First-principles data

Task: estimate the r2SCAN+rVV10 result for tetragonal CsN$_{2}$Ta in I$\bar{4}$2d, tetragonal.
Answer: net moment 0.0 μB/atom

Task: estimate the DFT-r2SCAN result for monoclinic S$_{2}$Y in P2$_{1}$/c, monoclinic.
Answer: density 4.19 g/cm³ and cohesive energy 5.33 eV/atom
When S2Y (phase not stated) is measured, the density is 4.35 g/cm³ (x-ray).

Task: estimate the DFT-r2SCAN result for anticotunnite GeMg$_{2}$.
Answer: volume 20 Å³/atom

Task: estimate the r2SCAN+rVV10 result for monoclinic Sc$_{5}$Se$_{4}$Te$_{4}$ in C2/m, monoclinic.
Answer: shear modulus 21 GPa and Young's modulus 54 GPa

Q: What does r2SCAN+rVV10 give for cubic CdIn$_{3}$SbTe$_{4}$ in Pa$\bar{3}$, cubic?
A: The energy of formation is -0.4 eV/atom.

Q: What does r2SCAN+U ΔSCF give for monoclinic Al$_{2}$Li$_{2}$N$_{4}$OSr$_{3}$ in P2$_{1}$/c, monoclinic (site: Sr1)?
A: The Stokes shift of Ce³⁺ is 0.30 eV.

Task: estimate the DFT-r2SCAN result for the (201) surface of Ge3SiO8 in C2/m.
Answer: surface energy 1.2 J/m2

Task: estimate the a hydrogen-like model (on r2SCAN+rVV10's band mass) result for interstitial H in RuAsTe in P21/c (remark: a hydrogen-like estimate).
Answer: defect's donor level, below the conduction-band bottom 0.02 eV and defect's deepest level, from the nearer band edge 0.02 eV

Q: What does DFT-r2SCAN give for monoclinic AlGaGeO$_{5}$ in P2$_{1}$/c, monoclinic?
A: The bulk modulus is 239 GPa.

Q: What does DFT-r2SCAN give for monoclinic As$_{6}$BiGa$_{9}$Ge$_{2}$ in C2, monoclinic?
A: The density is 5.56 g/cm³, the energy above competing phases is 64 meV/atom, the cohesive energy is 3.18 eV/atom and the states at Fermi level is 0.22 per eV per atom.

Task: estimate the DFT-r2SCAN result for cubic GaGeIr in F$\bar{4}$3m, cubic.
Answer: shear modulus 17 GPa and Young's modulus 48 GPa

Task: estimate the DFT-r2SCAN result for the (101) surface of beta-PbO2 in P42/mnm.
Answer: surface energy 1.0 J/m2

Q: What does DFT-r2SCAN give for LiMg2Hf9N12 in P-3m1?
A: The net moment is 0.0 μB/atom.

Task: estimate the DFT-r2SCAN result for orthorhombic Al$_{2}$MoSi$_{2}$Ti in Amm2, orthorhombic.
Answer: net moment 0.0 μB/atom

Task: estimate the derived from a search for surface states (r2SCAN) result for LaInS2 in R-3m.
Answer: share of the crystal's semilocal gap that the face keeps 95 %

Q: What does DFT-HSE06 give for orthorhombic Mg$_{2}$O$_{4}$Ti in Imma, orthorhombic?
A: The volume is 11 Å³/atom.

Q: What does DFT-r2SCAN give for cubic Be$_{15}$Co$_{8}$Ti$_{6}$ in Fm$\bar{3}$m, cubic?
A: The largest atomic moment is 0.45 μB, the magnetisation is 0.19 T, the size of the spin polarisation at Fermi level is 4 % and the lead of parallel spins over the best other order is 7 meV per magnetic atom.

Task: estimate the DFT-r2SCAN result for a (001) slab of orthorhombic Ge$_{3}$Sc$_{2}$Zr in Pnma, orthorhombic.
Answer: surface energy 1.2 J/m2

Task: estimate the DFT-r2SCAN result for Hf3Os2AuBi in I4/mmm.
Answer: volume 20 Å³/atom

Q: What does DFT-r2SCAN give for trigonal BiO$_{6}$RhW in P3, trigonal?
A: The bulk modulus is 89 GPa.

Q: What does DFT-r2SCAN give for hexagonal Ga$_{16}$PbY$_{7}$ in P6/mmm, hexagonal?
A: The energy of formation is -0.6 eV/atom.

Q: What does DFT-r2SCAN give for triclinic Co$_{3}$GaO$_{8}$Y$_{2}$ in P$\bar{1}$, triclinic?
A: The density is 5.37 g/cm³, the energy above competing phases is 99 meV/atom and the cohesive energy is 5.70 eV/atom.

Q: What does DFT-r2SCAN give for a (10$\bar{1}$1) slab of rhombohedral Al$_{3}$FeNbSc in R$\bar{3}$m, rhombohedral?
A: The work function is 3.8 eV.

Q: What does DFT-r2SCAN give for cubic H$_{9}$LaSr$_{3}$ in Pm$\bar{3}$m, cubic?
A: The volume is 15 Å³/atom.

Q: What does r2SCAN+rVV10 give for monoclinic Cs$_{2}$GaPaSe$_{5}$ in C2/m, monoclinic?
A: The energy of formation is -1.3 eV/atom.

Task: estimate the DFT-r2SCAN result for the (110) surface of cubic SrVO3 in Pm-3m.
Answer: work function 4.1 eV

Task: estimate the DFT-r2SCAN result for rhombohedral Li$_{5}$N$_{3}$Zn$_{2}$ in R3m, rhombohedral.
Answer: energy of formation -0.4 eV/atom

Task: estimate the DFT-r2SCAN result for rhombohedral Co$_{7}$GaZr$_{4}$ in R$\bar{3}$m, rhombohedral.
Answer: energy of formation -0.3 eV/atom

Q: What does DFT-r2SCAN give for Ba5Ta8Te9 in Cmmm?
A: The theoretical band gap is 0.0 eV.

Task: estimate the DFT-r2SCAN result for KBa2AlO4 in Pnma.
Answer: mean surface energy of the equilibrium shape 0.57 J/m², share of the equilibrium shape on its main form of face 77 %, flatness of the equilibrium shape 1.1, elongation of the equilibrium shape 1.01, sphericity of the equilibrium shape 0.88 and formation energy of a 5 nm particle -2.709 eV per atom

Task: estimate the DFT-HSE06 result for rhombohedral Mn$_{15}$PbS$_{16}$ in R$\bar{3}$m, rhombohedral.
Answer: theoretical band gap 2.0 eV

Task: estimate the r2SCAN+rVV10 result for tetragonal PbS$_{2}$Sr in I4$_{1}$/amd, tetragonal.
Answer: energy of formation -1.6 eV/atom